First-principles data

Formula  Space group  Functional  Remark  Result
tetragonal ordered Zn₀.₅Hg₀.₅Te  No. 115  r2SCAN  -  shear modulus (Hill average) 18.36 GPa; Young's modulus (Hill average) 48.45 GPa; Poisson's ratio (Hill average) 0.320; longitudinal speed of sound in a polycrystal 3.193 km/s; transverse speed of sound in a polycrystal 1.644 km/s; elastic Debye temperature 172.9 K
BaCaSn2O6  Fm-3m  rigid-ion Morse (force field)  -  shear modulus (Hill average) 93.43 GPa; Young's modulus (Hill average) 233.6 GPa; highest zone-centre vibration of the computed cell 874.0 cm⁻¹; Poisson's ratio (Hill average) 0.250; longitudinal speed of sound in a polycrystal 6.686 km/s; transverse speed of sound in a polycrystal 3.860 km/s
tetragonal Co₂PtPdSi₂  No. 115  SevenNet-l3i5 (machine-learned potential)  -  shear modulus (Hill average) 55.89 GPa; Young's modulus (Hill average) 152.1 GPa; elastic constant C11 268.4 GPa; elastic constant C12 162.7 GPa; elastic constant C13 128.9 GPa; elastic constant C33 266.4 GPa
trigonal ScCu₂InO₄  No. 164  MACE-MPA-0 (machine-learned potential)  -  shear modulus (Hill average) 36.15 GPa; Young's modulus (Hill average) 98.79 GPa; elastic constant C11 175.5 GPa; elastic constant C12 71.14 GPa; elastic constant C13 86.01 GPa; elastic constant C33 316.1 GPa
tetragonal Ag₂NiSn  No. 129  SevenNet-l3i5 (machine-learned potential)  doubtful: it relaxed to a cell whose proportions differ from the given one's by over 8%  shear modulus (Hill average) 9.29 GPa; Young's modulus (Hill average) 26.93 GPa; elastic constant C11 119.0 GPa; elastic constant C12 76.79 GPa; elastic constant C13 79.86 GPa; elastic constant C33 96.75 GPa
SnGe2SiO8  P2  SevenNet-l3i5 (machine-learned potential)  -  shear modulus (Hill average) 112.1 GPa; Young's modulus (Hill average) 286.9 GPa; Poisson's ratio (Hill average) 0.279; longitudinal speed of sound in a polycrystal 7.840 km/s; transverse speed of sound in a polycrystal 4.340 km/s; elastic Debye temperature 673.5 K
orthorhombic Al₃BNP₃  No. 38  MACE-MPA-0 (machine-learned potential)  -  shear modulus (Hill average) 48.19 GPa; Young's modulus (Hill average) 124.7 GPa; highest zone-centre vibration of the computed cell 527.0 cm⁻¹; Poisson's ratio (Hill average) 0.293; Vickers hardness (empirical estimate) 7.277 GPa; longitudinal speed of sound in a polycrystal 7.860 km/s
triclinic SbAs₃P₄  No. 1  PET-MAD-S 1.6+D3(BJ) (machine-learned potential)  doubtful: it relaxed to a cell whose proportions differ from the given one's by over 8%  shear modulus (Hill average) 15.85 GPa; Young's modulus (Hill average) 39.76 GPa; highest zone-centre vibration of the computed cell 344.4 cm⁻¹; energy of mixing from AsP and SbP in the Cmc21 structure 6.312 meV/atom; Poisson's ratio (Hill average) 0.254
monoclinic Sc₃InAlGaN₆  No. 8  MACE-MPA-0 (machine-learned potential)  -  shear modulus (Hill average) 111.9 GPa; Young's modulus (Hill average) 282.1 GPa; highest zone-centre vibration of the computed cell 624.3 cm⁻¹; Poisson's ratio (Hill average) 0.261; longitudinal speed of sound in a polycrystal 7.967 km/s; transverse speed of sound in a polycrystal 4.533 km/s
triclinic SnPbSi₄Ge₆  No. 1  PET-OMat-S (machine-learned potential)  -  shear modulus (Hill average) 36.99 GPa; Young's modulus (Hill average) 91.26 GPa; highest zone-centre vibration of the computed cell 439.3 cm⁻¹; energy of mixing from SnSi2Ge3 and PbSi2Ge3 in the Cm structure 1.348 meV/atom
trigonal ordered Al₀.₁₂₅In₀.₈₇₅Te₀.₂₅Se₀.₃₇₅S₀.₃₇₅  No. 156  MACE-MPA-0+D3(BJ) (machine-learned potential)  -  shear modulus (Hill average) 13.75 GPa; Young's modulus (Hill average) 35.10 GPa; elastic constant C11 60.96 GPa; elastic constant C12 24.78 GPa; elastic constant C13 10.95 GPa; elastic constant C33 34.91 GPa
TaW3Se8  P-6m2  PBE+D3(BJ)  -  shear modulus (Hill average) 40.03 GPa; Young's modulus (Hill average) 97.16 GPa; elastic constant C11 187.4 GPa; elastic constant C12 42.90 GPa; elastic constant C13 12.23 GPa; elastic constant C33 68.93 GPa
cubic ordered Zn₀.₂₅Hg₀.₇₅Te  No. 215  MACE-MPA-0 (machine-learned potential)  -  shear modulus (Hill average) 14.90 GPa; Young's modulus (Hill average) 39.34 GPa; energy of mixing from HgTe and ZnTe in the F-43m structure 8.600 meV/atom; Poisson's ratio (Hill average) 0.320; longitudinal speed of sound in a polycrystal 2.845 km/s; transverse speed of sound in a polycrystal 1.464 km/s
TaW3Mo2  Amm2  SevenNet-0 (machine-learned potential)  -  shear modulus (Hill average) 32.97 GPa; Young's modulus (Hill average) 95.13 GPa; highest zone-centre vibration of the computed cell 188.3 cm⁻¹; energy of mixing from W2Mo and Ta2Mo in the Fmmm structure -93.35 meV/atom; Poisson's ratio (Hill average) 0.443; longitudinal speed of sound in a polycrystal 4.532 km/s
In5As4Sb  I-4m2  MACE-MPA-0 (machine-learned potential)  -  shear modulus (Hill average) 19.18 GPa; Young's modulus (Hill average) 50.88 GPa; elastic constant C11 80.79 GPa; elastic constant C12 24.38 GPa; elastic constant C13 41.68 GPa; elastic constant C33 62.73 GPa
monoclinic ordered Cd₀.₅Zn₀.₅AlGaO₄  No. 12  MACE-MPA-0 (machine-learned potential)  -  shear modulus (Hill average) 75.53 GPa; Young's modulus (Hill average) 198.5 GPa; highest zone-centre vibration of the computed cell 687.6 cm⁻¹; energy of mixing from CdZnGa4O8 and CdZnAl4O8 in the C2/m structure 11.58 meV/atom
Mg3ZnI8  P-3m1  PET-MAD-S 1.6+D3(BJ) (machine-learned potential)  -  shear modulus (Hill average) 11.48 GPa; Young's modulus (Hill average) 28.47 GPa; elastic constant C11 52.23 GPa; elastic constant C12 15.08 GPa; elastic constant C13 5.32 GPa; elastic constant C33 23.89 GPa
monoclinic ordered Ta₁.₅Nb₁.₅C₂N  No. 6  MACE-MPA-0 (machine-learned potential)  -  shear modulus (Hill average) 76.89 GPa; Young's modulus (Hill average) 210.6 GPa; highest zone-centre vibration of the computed cell 718.6 cm⁻¹; Poisson's ratio (Hill average) 0.369; longitudinal speed of sound in a polycrystal 5.990 km/s; transverse speed of sound in a polycrystal 2.728 km/s
orthorhombic Fe₂CoAu  No. 47  PET-OMat-S (machine-learned potential)  -  shear modulus (Hill average) 52.14 GPa; Young's modulus (Hill average) 136.4 GPa; Poisson's ratio (Hill average) 0.308; longitudinal speed of sound in a polycrystal 4.043 km/s; transverse speed of sound in a polycrystal 2.127 km/s; elastic Debye temperature 299.3 K
orthorhombic PbCdTe₂  No. 31  PET-OMAD-S (machine-learned potential)  doubtful: it relaxed to a cell whose proportions differ from the given one's by over 8%  shear modulus (Hill average) 15.47 GPa; Young's modulus (Hill average) 38.75 GPa
rhombohedral Sc₂ZnGeO₆  No. 146  SevenNet-l3i5 (machine-learned potential)  -  shear modulus (Hill average) 65.73 GPa; Young's modulus (Hill average) 165.6 GPa; elastic constant C11 284.2 GPa; elastic constant C12 124.8 GPa; elastic constant C13 55.37 GPa; elastic constant C33 120.2 GPa
monoclinic In₃AlGa₂N₆  No. 12  PBE  -  shear modulus (Hill average) 96.12 GPa; Young's modulus (Hill average) 245.8 GPa; highest zone-centre vibration of the computed cell 557.6 cm⁻¹; energy of mixing from InAlN2 and InGaN2 in the R-3m structure 3.996 meV/atom
monoclinic PbMg₂IBr₅  No. 6  PET-OMat-S+D3(BJ) (machine-learned potential)  -  shear modulus (Hill average) 9.39 GPa; Young's modulus (Hill average) 23.91 GPa; highest zone-centre vibration of the computed cell 302.7 cm⁻¹; energy of mixing from PbMg2I6 and PbMg2Br6 in the R3m structure 11.09 meV/atom; Poisson's ratio (Hill average) 0.273
Al3GaN2P2  P3m1  PBEsol  -  shear modulus (Hill average) 52.30 GPa; Young's modulus (Hill average) 136.0 GPa; elastic constant C11 173.0 GPa; elastic constant C12 81.66 GPa; elastic constant C13 67.17 GPa; elastic constant C33 251.0 GPa
cubic Cs₂ScInF₆  No. 225  PBE  -  shear modulus (Hill average) 10.48 GPa; Young's modulus (Hill average) 28.25 GPa; elastic constant C11 50.07 GPa; elastic constant C12 21.29 GPa; elastic constant C44 8.46 GPa; Poisson's ratio (Hill average) 0.347
tetragonal ordered Ba₀.₂₅Ca₀.₇₅FCl  No. 107  PBE  -  shear modulus (Hill average) 14.59 GPa; Young's modulus (Hill average) 39.15 GPa; highest zone-centre vibration of the computed cell 351.1 cm⁻¹; energy of mixing from CaFCl and BaFCl in the P4/nmm structure 36.26 meV/atom; Poisson's ratio (Hill average) 0.342; longitudinal speed of sound in a polycrystal 4.248 km/s
monoclinic ordered Hf₀.₆Ti₀.₄N  No. 12  PET-MAD-S 1.6 (machine-learned potential)  -  shear modulus (Hill average) 139.4 GPa; Young's modulus (Hill average) 347.5 GPa; Poisson's ratio (Hill average) 0.247; longitudinal speed of sound in a polycrystal 6.222 km/s; transverse speed of sound in a polycrystal 3.607 km/s; elastic Debye temperature 538.0 K
trigonal RuCoNiAl₃  No. 156  MACE-MPA-0 (machine-learned potential)  -  shear modulus (Hill average) 85.54 GPa; Young's modulus (Hill average) 221.9 GPa; elastic constant C11 316.8 GPa; elastic constant C12 127.0 GPa; elastic constant C13 101.7 GPa; elastic constant C33 345.9 GPa
monoclinic BiIn₂SbTe₆  No. 8  PET-OMat-S+D3(BJ) (machine-learned potential)  -  shear modulus (Hill average) 11.18 GPa; Young's modulus (Hill average) 30.56 GPa; Poisson's ratio (Hill average) 0.367
AgCuAl2O4  P-6m2  PBE  -  shear modulus (Hill average) 67.09 GPa; Young's modulus (Hill average) 176.7 GPa; elastic constant C11 281.1 GPa; elastic constant C12 77.46 GPa; elastic constant C13 72.16 GPa
HfSnO4  Pmn21  PBEsol  -  shear modulus (Hill average) 95.73 GPa; Young's modulus (Hill average) 248.7 GPa; Poisson's ratio (Hill average) 0.299; longitudinal speed of sound in a polycrystal 6.416 km/s; transverse speed of sound in a polycrystal 3.438 km/s; elastic Debye temperature 494.6 K
monoclinic ordered Cd₀.₂Mg₀.₇Zn₀.₁Te  No. 6  SevenNet-l3i5 (machine-learned potential)  -  shear modulus (Hill average) 11.91 GPa; Young's modulus (Hill average) 31.89 GPa; highest zone-centre vibration of the computed cell 237.9 cm⁻¹; energy of mixing from CdZn4Te5 and CdMg4Te5 in the R3m structure 2.428 meV/atom